First-principles data

According to DFT (r2SCAN), nitrogen substituting for oxygen in amorphous InGaZnO4 (charge +1, as N bonded to an O, with O bonded to Ga at 1.88 Å, Ga at 1.93 Å, and N bonded to Ga at 1.93 Å, Zn at 1.95 Å, In at 2.27 Å) (remark: a learned potential made the glass) has an oxygen–nitrogen bond length of 1.501 Å, a highest harmonic vibrational frequency of the defect atoms (host fixed) of 847 cm-1, a Bader charge on that O atom of -0.92 e and a Bader charge on that N atom of -0.89 e.